Relaxed structures from a DFT study of an O vacancy near the interface of SiO2 on the polar faces of 4H-SiC (model 3)

They can include metastable forms and reference structures, such as a clean host or a free molecule. Learned potentials proposed many of the starting structures, and made any amorphous part.

A periodic cell (C91H8O61Si119, charge +2), relaxed in r2SCAN:
279
Lattice="11.0972 0 0 -0.4268 11.089 0 -0.2774 0.1456 26.3739" pbc="T T T"
C 3.252 7.497 0.547
C 4.115 4.505 0.584
C 0.018 0.056 0.731
C 8.014 0.79 0.655
C 5.016 1.536 0.679
C 1.951 2.174 0.719
C 10.117 3.014 0.715
C 7.128 3.77 0.663
C 1.143 5.221 0.725
C 6.296 6.715 0.739
C 5.488 9.651 0.652
C 9.284 5.972 0.779
C 0.315 8.178 0.77
C 8.49 8.985 0.796
C 2.402 10.43 0.808
Si 3.709 2.77 1.217
Si 2.854 5.752 1.24
Si 9.743 1.269 1.262
Si 6.726 2.038 1.292
Si 0.701 3.51 1.329
Si 8.831 4.251 1.31
Si 5.838 4.989 1.286
Si 8.008 7.21 1.327
Si 4.989 7.949 1.271
Si 7.151 10.191 1.35
Si 4.181 10.896 1.266
Si -0.124 6.462 1.353
Si 2.007 8.658 1.352
Si 10.203 9.449 1.392
Si 1.587 0.546 1.614
C 3.71 2.769 3.149
C 9.718 1.281 3.189
C 6.716 2.028 3.186
C 0.739 3.502 3.216
C 8.846 4.243 3.206
C 5.849 4.987 3.18
C 2.875 5.74 3.16
C -0.106 6.466 3.238
C 8.005 7.222 3.216
C 4.996 7.948 3.177
C 2.029 8.677 3.24
C 7.153 10.168 3.226
C 4.158 10.897 3.185
C 10.165 9.432 3.269
C 1.602 0.55 3.399
Si 6.289 0.307 3.838
Si 8.425 2.518 3.829
Si 5.427 3.266 3.809
Si 2.45 4.013 3.819
Si 7.563 5.483 3.829
Si 4.573 6.225 3.819
Si 6.707 8.439 3.837
Si 3.733 9.178 3.848
Si 3.335 1.058 3.875
Si 0.295 1.802 3.902
Si 10.551 4.747 3.854
Si 1.6 6.952 3.86
Si 9.71 7.703 3.871
Si 0.753 9.892 3.939
Si 8.862 10.659 3.864
C 6.295 0.302 5.734
C 8.43 2.52 5.729
C 5.435 3.265 5.711
C 2.456 4.01 5.726
C 10.567 4.748 5.748
C 7.571 5.483 5.728
C 4.58 6.225 5.72
C 6.714 8.435 5.735
C 3.733 9.181 5.747
C 3.323 1.054 5.764
C 0.315 1.796 5.781
C 1.606 6.96 5.754
C 9.713 7.702 5.763
C 0.755 9.908 5.812
C 8.862 10.654 5.758
Si 6.718 2.029 6.349
Si 5.86 4.991 6.349
Si 1.608 0.56 6.406
Si 9.708 1.292 6.383
Si 3.737 2.781 6.369
Si 0.755 3.523 6.386
Si 8.859 4.251 6.357
Si 2.885 5.729 6.375
Si -0.098 6.473 6.389
Si 8.002 7.208 6.368
Si 5.009 7.943 6.37
Si 2.039 8.676 6.409
Si 10.139 9.422 6.413
Si 7.15 10.155 6.369
Si 4.167 10.901 6.38
C 6.716 2.032 8.232
C 8.867 4.26 8.24
C 5.856 4.998 8.238
C 1.602 0.565 8.299
C 9.713 1.292 8.259
C 3.73 2.786 8.253
C 0.758 3.526 8.276
C 2.878 5.736 8.268
C -0.093 6.486 8.28
C 8.009 7.213 8.254
C 5.005 7.943 8.261
C 2.032 8.685 8.3
C 10.142 9.43 8.304
C 7.153 10.151 8.258
C 4.159 10.902 8.264
Si 7.152 3.765 8.847
Si 10.988 0.067 8.94
Si 8.006 0.792 8.87
Si 5.002 1.545 8.879
Si 2.04 2.292 8.928
Si 10.145 3.014 8.885
Si 4.15 4.5 8.902
Si 1.181 5.25 8.926
Si 9.3 5.99 8.891
Si 6.306 6.721 8.88
Si 3.305 7.447 8.935
Si 8.442 8.925 8.929
Si 5.443 9.665 8.892
Si 2.458 10.409 8.927
Si 0.331 8.205 8.958
C 7.999 0.787 10.739
C 7.153 3.776 10.711
C 10.98 0.08 10.847
C 4.99 1.55 10.762
C 2.042 2.304 10.833
C 10.145 3.01 10.763
C 4.138 4.51 10.799
C 1.172 5.258 10.825
C 9.317 6 10.775
C 6.314 6.73 10.757
C 3.295 7.447 10.846
C 8.454 8.92 10.84
C 5.44 9.662 10.775
C 2.454 10.418 10.819
C 0.336 8.225 10.877
Si 6.715 2.044 11.3
Si 8.872 4.269 11.331
Si 5.862 5.011 11.342
Si 9.661 1.313 11.445
Si 0.735 3.535 11.434
Si 5.017 7.936 11.416
Si 7.149 10.158 11.402
Si 4.168 10.908 11.408
Si 1.603 0.576 11.453
Si 3.755 2.8 11.487
Si 2.859 5.726 11.515
Si -0.091 6.499 11.493
Si 8.018 7.177 11.453
Si 2.048 8.713 11.523
Si 10.145 9.455 11.535
C 6.718 2.023 13.106
C 8.907 4.276 13.151
C 5.846 5.017 13.164
C 1.611 0.605 13.326
C 0.713 3.535 13.309
C 5.031 7.899 13.286
C 7.146 10.133 13.269
C 4.199 10.902 13.286
C 9.617 1.322 13.363
C -0.064 6.509 13.408
C 8.03 7.128 13.37
C 3.794 2.804 13.456
C 2.849 5.705 13.479
C 2.088 8.74 13.457
C 10.159 9.48 13.49
Si 6.328 0.359 13.795
Si 3.364 1.046 13.925
Si 0.246 1.813 13.864
Si 8.279 2.683 13.888
Si 5.645 3.324 13.921
Si 10.517 4.78 13.916
Si 7.533 5.292 13.914
Si 4.611 6.171 13.924
Si 6.745 8.378 13.859
Si 9.71 7.706 14.043
Si 3.865 9.184 14
Si 8.783 10.686 14.017
Si 2.388 3.936 14.081
Si 1.631 7.035 14.121
Si 0.812 10.015 14.089
C 7.161 3.755 15.137
O 6.468 0.593 15.402
O 3.441 0.866 15.54
O 0.127 1.848 15.473
O 10.234 4.818 15.538
O 4.75 5.996 15.544
H 9.684 7.673 15.524
O 6.744 8.288 15.477
O 4.266 9.161 15.621
O 8.477 10.716 15.644
O 2.07 3.631 15.704
O 1.03 10.261 15.725
O 1.679 7.278 15.756
H 7.168 3.745 16.223
Si 5.604 8.782 16.521
Si 7.137 11.153 16.475
Si 2.439 0.168 16.6
Si 1.042 2.627 16.555
Si 10.546 4.849 17.129
Si 4.654 6.152 17.153
O 6.338 9.998 17.296
O 1.748 1.43 17.366
Si 1.734 6.959 17.389
O 7.942 1.252 17.475
O 0.012 3.386 17.533
O 0.651 5.801 17.532
O 5.338 7.571 17.544
O 3.151 6.243 17.684
O 5.34 4.872 17.834
O 2.816 10.495 17.758
O 9.328 5.431 18.017
Si 7.585 1.715 18.964
O 6.956 3.2 18.959
Si 5.629 4.086 19.216
Si 9.618 6.186 19.448
O 10.499 7.561 19.388
Si 2.636 10.443 19.371
Si 0.967 8.044 19.497
O 4.4 3.116 19.637
O 1.222 9.66 19.617
O 6.541 0.692 19.683
O 8.967 1.714 19.808
O 3.878 9.515 19.856
O 8.17 6.564 20.022
O 3.068 0.823 20.069
O 10.42 5.09 20.356
O 5.916 5.178 20.373
O 5.934 7.834 20.503
Si 3.812 2.099 20.765
Si 6.766 6.485 20.8
O 1.481 7.496 20.972
Si 4.818 8.882 21.013
Si 6.278 0.578 21.292
Si 9.026 1.717 21.415
O 5.012 1.498 21.675
O 5.587 10.129 21.725
O 2.872 2.947 21.768
Si 10.358 4.477 21.847
O 9.384 3.192 21.934
O 10.111 0.665 21.989
O 7.59 1.213 22.002
O 3.857 8.069 22.02
O 2.839 5.618 22.076
Si 2.506 7.203 22.196
O 7.102 6.331 22.384
O 0.693 4.12 22.476
Si 2.299 4.191 22.617
O 9.679 5.603 22.771
O 8.719 9.633 23.245
Si 8.277 5.986 23.425
Si 9.481 11.053 23.418
O 2.019 7.569 23.758
O -0.143 11.01 24.1
O 2.723 4.146 24.206
O 8.644 7.273 24.318
Si 8.036 8.735 24.404
O 9.028 0.824 24.466
O 7.834 4.886 24.504
O 6.428 8.614 24.514
O 5.306 4.17 24.593
O 5.945 11.104 24.649
O 7.125 2.426 24.657
O 4.067 6.408 24.739
O 3.929 9.125 24.656
Si 3.142 7.729 24.97
Si 3.922 4.823 25.076
Si 7.581 0.988 25.165
Si 6.777 3.886 25.174
Si 5.36 9.677 25.158
Si 0.786 0.392 25.541
O 1.366 1.964 25.705
O 8.521 9.437 25.779
O 1.747 10.593 25.782
H 4.75 1.664 25.954
H 9.871 3.188 25.99
H 0.808 5.357 25.999
H 6.042 6.857 26.017
H 0.028 8.332 26.045
H 9.038 6.135 26.064

A periodic cell (C91H8O61Si119, charge +2), relaxed in r2SCAN:
279
Lattice="11.0972 0 0 -0.4268 11.089 0 -0.2774 0.1456 26.3739" pbc="T T T"
C 4.121 4.485 0.602
C 3.266 7.463 0.624
C -0.003 0.062 0.724
C 7.995 0.776 0.715
C 5.007 1.532 0.703
C 1.93 2.184 0.725
C 10.109 3.022 0.723
C 7.136 3.764 0.681
C 1.142 5.225 0.742
C 5.473 9.65 0.691
C 9.286 5.983 0.786
C 6.3 6.719 0.757
C 0.311 8.181 0.78
C 8.48 9.01 0.814
C 2.377 10.413 0.811
Si 3.683 2.76 1.239
Si 9.769 1.281 1.281
Si 0.711 3.505 1.332
Si 8.846 4.259 1.333
Si 5.836 4.991 1.305
Si 2.854 5.725 1.277
Si 8.014 7.218 1.335
Si 4.992 7.934 1.324
Si 4.146 10.889 1.291
Si 6.686 2.071 1.359
Si -0.115 6.465 1.367
Si 2.008 8.659 1.367
Si 10.206 9.455 1.4
Si 7.132 10.158 1.411
Si 1.595 0.549 1.596
C 9.703 1.288 3.195
C 6.704 2.033 3.217
C 3.698 2.77 3.165
C 0.727 3.508 3.225
C 8.839 4.251 3.218
C 5.845 4.991 3.193
C 2.869 5.732 3.184
C -0.113 6.472 3.249
C 8 7.234 3.223
C 4.993 7.951 3.21
C 4.142 10.9 3.199
C 2.02 8.678 3.254
C 10.155 9.44 3.276
C 7.136 10.175 3.261
C 1.589 0.554 3.391
Si 8.424 2.527 3.847
Si 5.408 3.275 3.83
Si 2.436 4.011 3.835
Si 7.562 5.492 3.839
Si 4.566 6.224 3.838
Si 6.27 0.307 3.865
Si 3.314 1.059 3.886
Si 0.293 1.804 3.904
Si 10.551 4.751 3.863
Si 1.594 6.955 3.87
Si 9.71 7.71 3.878
Si 6.705 8.439 3.864
Si 3.72 9.179 3.866
Si 0.747 9.899 3.94
Si 8.86 10.664 3.879
C 8.418 2.53 5.741
C 5.423 3.274 5.726
C 2.444 4.016 5.737
C 7.564 5.495 5.734
C 4.572 6.234 5.733
C 6.279 0.313 5.753
C 3.307 1.061 5.772
C 0.301 1.803 5.784
C 10.556 4.757 5.756
C 1.595 6.969 5.763
C 9.702 7.715 5.769
C 6.706 8.446 5.751
C 3.722 9.192 5.76
C 0.741 9.92 5.815
C 8.849 10.667 5.769
Si 1.591 0.57 6.41
Si 9.695 1.303 6.393
Si 6.705 2.042 6.362
Si 3.721 2.789 6.373
Si 0.739 3.53 6.386
Si 8.848 4.263 6.363
Si 5.853 5.004 6.354
Si 2.871 5.74 6.376
Si -0.113 6.485 6.388
Si 7.993 7.22 6.375
Si 4.998 7.956 6.378
Si 2.022 8.69 6.411
Si 10.125 9.435 6.417
Si 7.138 10.168 6.383
Si 4.149 10.912 6.393
C 6.705 2.043 8.248
C 8.856 4.27 8.246
C 5.854 5.01 8.239
C 1.588 0.578 8.308
C 9.7 1.306 8.271
C 3.718 2.792 8.256
C 0.744 3.534 8.277
C 2.87 5.749 8.268
C -0.109 6.501 8.279
C 7.997 7.229 8.258
C 4.997 7.961 8.267
C 2.017 8.703 8.301
C 10.127 9.446 8.309
C 7.14 10.168 8.272
C 4.144 10.916 8.278
Si 7.143 3.778 8.849
Si 10.972 0.084 8.941
Si 7.994 0.808 8.881
Si 4.989 1.559 8.884
Si 2.024 2.307 8.921
Si 10.131 3.029 8.885
Si 4.147 4.51 8.877
Si 1.162 5.264 8.9
Si 9.28 6.004 8.883
Si 6.292 6.739 8.876
Si 3.292 7.472 8.916
Si 0.313 8.224 8.947
Si 8.426 8.942 8.93
Si 5.428 9.685 8.9
Si 2.44 10.427 8.93
C 7.149 3.785 10.719
C 7.99 0.804 10.76
C 4.981 1.562 10.779
C 2.027 2.322 10.842
C 10.134 3.026 10.776
C 4.145 4.513 10.768
C 1.159 5.275 10.798
C 9.293 6.012 10.768
C 6.299 6.748 10.759
C 3.286 7.478 10.826
C 8.436 8.939 10.848
C 5.424 9.688 10.792
C 2.437 10.439 10.835
C 10.967 0.099 10.857
C 0.318 8.243 10.871
Si 6.71 2.055 11.31
Si 8.865 4.281 11.331
Si 5.865 5.019 11.319
Si 0.724 3.558 11.406
Si 2.874 5.738 11.398
Si -0.116 6.508 11.443
Si 8.005 7.194 11.447
Si 5.008 7.957 11.403
Si 7.138 10.173 11.41
Si 4.151 10.923 11.425
Si 1.587 0.591 11.457
Si 9.656 1.326 11.452
Si 3.748 2.809 11.451
Si 2.027 8.73 11.504
Si 10.13 9.471 11.524
C 6.7 2.039 13.124
C 5.847 5.028 13.144
C 8.895 4.294 13.162
C 1.588 0.633 13.346
C 0.702 3.583 13.328
C 2.884 5.73 13.318
C -0.096 6.523 13.349
C 5.011 7.93 13.284
C 7.123 10.156 13.29
C 4.164 10.93 13.323
C 9.613 1.35 13.396
C 8.012 7.153 13.38
C 3.781 2.823 13.5
C 2.053 8.75 13.477
C 10.134 9.504 13.485
Si 6.307 0.376 13.813
Si 2.414 4.023 13.843
Si 0.244 1.85 13.868
Si 8.27 2.696 13.893
Si 5.651 3.351 13.926
Si 10.48 4.829 13.926
Si 7.527 5.316 13.904
Si 4.628 6.191 13.862
Si 1.624 6.984 13.929
Si 6.726 8.396 13.868
Si 3.328 1.06 13.971
Si 9.703 7.731 14.02
Si 3.833 9.198 14.003
Si 8.764 10.701 14.024
Si 0.767 10.038 14.095
C 7.155 3.782 15.142
O 6.443 0.605 15.429
O 0.149 2.029 15.478
O 4.726 5.955 15.495
O 1.802 6.781 15.543
H 9.721 7.69 15.501
O 6.673 8.27 15.493
O 3.336 0.929 15.607
O 10.19 4.954 15.575
O 4.201 9.185 15.633
O 0.919 10.341 15.741
O 8.451 10.71 15.659
O 1.865 4.066 16.016
H 7.157 3.771 16.227
Si 5.529 8.783 16.522
Si 7.108 11.137 16.489
Si 2.293 0.249 16.651
Si 0.864 2.768 16.693
Si 1.915 5.671 16.687
Si 4.719 6.08 17.109
Si 10.397 5.013 17.192
O 6.287 9.983 17.304
O 1.648 1.573 17.417
O 7.939 1.219 17.507
O 5.192 7.564 17.532
O -0.255 3.487 17.605
O 3.196 5.847 17.605
O 0.627 5.851 17.598
O 5.543 4.9 17.813
O 2.542 10.529 17.861
O 9.29 5.755 18.087
Si 7.613 1.703 18.994
O 7.005 3.195 19.014
Si 5.685 4.098 19.215
Si 2.536 10.468 19.48
O 4.422 3.143 19.583
Si 9.561 6.375 19.594
O 6.578 0.68 19.725
O 10.404 7.768 19.733
O 8.99 1.73 19.838
O 3.816 9.56 19.888
O 1.164 9.729 19.942
O 3.069 0.876 20.123
O 8.081 6.69 20.127
O 5.898 5.184 20.392
O 10.33 5.182 20.398
O 5.779 7.834 20.601
Si 0.299 8.606 20.721
Si 3.842 2.162 20.757
Si 6.669 6.519 20.87
Si 4.707 8.938 21.087
Si 6.299 0.611 21.329
Si 9.062 1.738 21.449
O 1.25 7.518 21.424
O 5.065 1.599 21.669
O 2.893 3.03 21.734
O 5.519 10.181 21.772
O 10.221 0.734 21.911
Si 10.34 4.538 21.885
O -0.479 9.344 21.941
O 7.637 1.203 22.049
O 9.41 3.218 21.972
O 2.89 5.682 22.135
O 3.71 8.206 22.123
O 7.01 6.337 22.447
Si 2.467 7.222 22.422
O 0.708 4.223 22.466
Si 2.32 4.245 22.626
O 9.63 5.638 22.823
Si 9.983 10.522 22.819
O 8.529 9.985 23.336
Si 8.235 6.087 23.456
O 2.005 7.465 23.99
O -0.239 11.027 24.093
O 2.763 4.139 24.203
O 8.621 7.457 24.217
Si 7.984 8.906 24.401
O 6.382 8.744 24.482
O 5.335 4.023 24.631
O 7.794 5.008 24.568
O 7.417 2.44 24.664
O 3.876 9.077 24.735
O 5.718 11.2 24.683
O 4.148 6.365 24.789
Si 3.966 4.771 25.106
Si 3.177 7.651 25.124
Si 6.836 3.901 25.207
Si 5.274 9.678 25.219
Si 7.214 1.052 25.387
Si 0.761 0.395 25.522
O 1.311 1.972 25.677
O 8.444 9.553 25.802
O 1.694 10.562 25.763
H 4.678 1.69 25.978
H 9.873 3.204 25.999
H 0.819 5.369 26.016
H 6.032 6.87 26.036
H 9.054 6.139 26.072
H 0.036 8.332 26.056

A periodic cell (C91H8O61Si119, charge +1, net moment 1 μB), relaxed in r2SCAN:
279
Lattice="11.0972 0 0 -0.4268 11.089 0 -0.2774 0.1456 26.3739" pbc="T T T"
C 4.112 4.492 0.61
C 3.266 7.473 0.625
C -0.009 0.063 0.736
C 7.99 0.795 0.694
C 4.999 1.535 0.711
C 1.921 2.187 0.728
C 10.102 3.021 0.732
C 7.121 3.761 0.689
C 1.137 5.229 0.748
C 5.469 9.66 0.702
C 9.279 5.981 0.793
C 6.295 6.721 0.766
C 0.308 8.182 0.791
C 8.48 8.999 0.823
C 2.372 10.417 0.819
Si 3.685 2.755 1.23
Si 9.733 1.273 1.276
Si 6.706 2.033 1.32
Si 0.701 3.505 1.329
Si 8.829 4.253 1.325
Si 5.835 4.987 1.304
Si 2.852 5.733 1.275
Si 8.01 7.218 1.34
Si 4.997 7.95 1.32
Si 4.149 10.898 1.287
Si -0.123 6.466 1.367
Si 2.006 8.664 1.367
Si 10.199 9.457 1.403
Si 7.14 10.194 1.381
Si 1.587 0.551 1.598
C 9.702 1.291 3.205
C 6.7 2.036 3.212
C 3.694 2.772 3.167
C 0.724 3.511 3.228
C 8.834 4.252 3.221
C 5.84 4.993 3.198
C 2.865 5.738 3.187
C 7.996 7.233 3.232
C 4.991 7.954 3.213
C 4.138 10.902 3.205
C -0.118 6.474 3.254
C 2.018 8.681 3.259
C 10.153 9.442 3.285
C 7.139 10.176 3.254
C 1.586 0.558 3.396
Si 8.414 2.525 3.84
Si 5.411 3.27 3.82
Si 2.434 4.012 3.829
Si 7.557 5.492 3.837
Si 4.565 6.228 3.834
Si 6.273 0.313 3.853
Si 3.314 1.062 3.882
Si 0.286 1.806 3.901
Si 10.544 4.751 3.859
Si 1.591 6.958 3.868
Si 9.705 7.712 3.877
Si 6.704 8.447 3.856
Si 3.72 9.184 3.863
Si 0.744 9.903 3.939
Si 8.855 10.668 3.875
C 8.415 2.531 5.745
C 5.421 3.276 5.727
C 2.441 4.018 5.739
C 7.561 5.496 5.739
C 4.57 6.236 5.736
C 6.277 0.314 5.753
C 3.305 1.063 5.775
C 0.299 1.805 5.789
C 10.553 4.759 5.759
C 1.592 6.972 5.767
C 9.7 7.717 5.774
C 6.703 8.449 5.753
C 3.72 9.193 5.763
C 0.74 9.922 5.819
C 8.847 10.668 5.774
Si 5.85 5.004 6.349
Si 1.589 0.573 6.406
Si 9.692 1.306 6.388
Si 6.703 2.043 6.356
Si 3.72 2.791 6.367
Si 0.737 3.532 6.382
Si 8.845 4.263 6.359
Si 2.869 5.742 6.371
Si -0.116 6.487 6.385
Si 7.989 7.222 6.37
Si 4.997 7.958 6.373
Si 2.02 8.693 6.407
Si 10.123 9.437 6.413
Si 7.135 10.171 6.378
Si 4.149 10.914 6.388
C 6.704 2.044 8.249
C 8.854 4.272 8.249
C 5.852 5.011 8.241
C 1.587 0.579 8.31
C 9.698 1.307 8.274
C 3.717 2.793 8.257
C 0.742 3.536 8.279
C 2.868 5.751 8.27
C -0.111 6.502 8.282
C 7.995 7.23 8.261
C 4.995 7.963 8.268
C 2.015 8.705 8.303
C 10.126 9.447 8.312
C 7.138 10.169 8.275
C 4.143 10.917 8.28
Si 7.141 3.779 8.847
Si 10.97 0.085 8.939
Si 7.992 0.81 8.878
Si 4.988 1.56 8.879
Si 2.022 2.309 8.917
Si 10.129 3.03 8.883
Si 4.146 4.512 8.872
Si 1.16 5.265 8.897
Si 9.277 6.005 8.881
Si 6.291 6.74 8.873
Si 3.291 7.474 8.912
Si 0.311 8.225 8.945
Si 8.424 8.944 8.928
Si 5.427 9.687 8.898
Si 2.439 10.429 8.928
C 7.149 3.786 10.721
C 7.989 0.805 10.762
C 4.981 1.562 10.779
C 2.026 2.323 10.842
C 10.133 3.027 10.778
C 4.144 4.514 10.767
C 1.158 5.276 10.799
C 9.291 6.013 10.77
C 6.298 6.749 10.76
C 3.285 7.481 10.826
C 8.435 8.94 10.85
C 5.423 9.689 10.794
C 2.435 10.44 10.838
C 10.966 0.1 10.859
C 0.316 8.244 10.873
Si 6.709 2.055 11.308
Si 8.864 4.283 11.331
Si 5.865 5.02 11.317
Si 3.749 2.809 11.441
Si 0.722 3.559 11.402
Si 2.873 5.741 11.39
Si -0.117 6.509 11.442
Si 8.004 7.195 11.445
Si 5.007 7.958 11.401
Si 7.137 10.174 11.409
Si 4.149 10.924 11.425
Si 1.585 0.592 11.457
Si 9.655 1.327 11.452
Si 2.026 8.73 11.504
Si 10.128 9.472 11.523
C 6.7 2.039 13.125
C 5.847 5.029 13.144
C 8.895 4.295 13.165
C 1.586 0.634 13.348
C 0.703 3.585 13.33
C 2.885 5.734 13.313
C 5.01 7.931 13.284
C 7.122 10.157 13.291
C 4.162 10.93 13.326
C 9.613 1.351 13.399
C -0.097 6.524 13.351
C 8.012 7.154 13.38
C 3.784 2.822 13.493
C 2.052 8.748 13.482
C 10.133 9.506 13.489
Si 6.306 0.376 13.814
Si 2.421 4.024 13.81
Si 0.244 1.852 13.873
Si 8.27 2.697 13.893
Si 5.652 3.352 13.923
Si 10.48 4.831 13.931
Si 7.526 5.317 13.904
Si 4.628 6.192 13.861
Si 1.622 6.981 13.932
Si 6.725 8.397 13.867
Si 3.325 1.062 13.971
Si 9.702 7.732 14.02
Si 3.832 9.198 14.004
Si 8.762 10.703 14.026
Si 0.767 10.039 14.098
C 7.154 3.783 15.142
O 6.438 0.604 15.43
O 0.146 2.035 15.483
O 4.719 5.956 15.494
O 1.795 6.763 15.545
H 9.719 7.69 15.502
O 6.674 8.269 15.492
O 3.328 0.944 15.608
O 10.19 4.957 15.581
O 4.201 9.182 15.634
O 0.924 10.341 15.744
O 8.447 10.713 15.662
O 1.856 4.059 16.061
H 7.154 3.77 16.228
Si 5.529 8.779 16.523
Si 7.103 11.139 16.493
Si 2.294 0.254 16.655
Si 0.854 2.769 16.707
Si 1.907 5.662 16.701
Si 4.714 6.075 17.109
Si 10.389 5.014 17.202
O 6.286 9.98 17.304
O 1.631 1.565 17.426
O 7.93 1.22 17.509
O 5.198 7.557 17.53
O -0.275 3.485 17.613
O 0.619 5.853 17.61
O 3.191 5.86 17.61
O 5.531 4.883 17.801
O 2.565 10.543 17.855
O 9.285 5.761 18.094
Si 7.609 1.7 19.003
O 7.003 3.195 19.013
Si 5.68 4.094 19.214
Si 2.548 10.47 19.477
O 4.417 3.142 19.588
Si 9.562 6.377 19.607
O 6.567 0.683 19.728
O 10.411 7.766 19.741
O 8.99 1.717 19.834
O 3.828 9.566 19.884
O 1.177 9.715 19.907
O 3.067 0.877 20.125
O 8.082 6.694 20.129
O 5.892 5.195 20.371
O 10.324 5.178 20.404
O 5.787 7.841 20.581
Si 0.33 8.596 20.718
Si 3.838 2.163 20.769
Si 6.666 6.523 20.87
Si 4.719 8.941 21.085
Si 6.299 0.613 21.34
Si 9.076 1.708 21.449
O 1.291 7.499 21.391
O 5.063 1.6 21.672
O 2.887 3.032 21.742
O 5.525 10.181 21.77
O 10.223 0.683 21.885
Si 10.334 4.529 21.892
O 7.643 1.199 22.04
O 9.448 3.182 21.959
O -0.398 9.34 21.953
O 2.912 5.679 22.141
O 3.73 8.202 22.117
O 6.986 6.327 22.442
Si 2.488 7.22 22.423
O 0.711 4.249 22.466
Si 2.322 4.252 22.64
O 9.585 5.601 22.825
Si 9.999 10.49 22.824
O 8.565 9.882 23.28
Si 8.197 6.065 23.472
O 2.02 7.489 23.98
O -0.24 11.021 24.095
O 2.741 4.155 24.218
O 8.603 7.427 24.219
Si 7.996 8.89 24.413
O 6.396 8.775 24.52
O 5.306 4.026 24.635
O 7.735 5.025 24.595
O 6.143 0.168 24.733
O 7.402 2.471 24.66
O 3.897 9.1 24.736
O 4.141 6.376 24.792
Si 3.957 4.782 25.117
Si 3.195 7.68 25.123
Si 7.552 0.942 25.183
Si 6.81 3.864 25.212
Si 5.287 9.757 25.219
Si 0.742 0.392 25.531
O 1.297 1.97 25.68
O 8.53 9.481 25.81
O 1.681 10.562 25.771
H 4.731 1.661 25.987
H 9.853 3.195 26.007
H 0.813 5.374 26.022
H 6.036 6.876 26.045
H 9.039 6.144 26.078
H 0.029 8.337 26.067
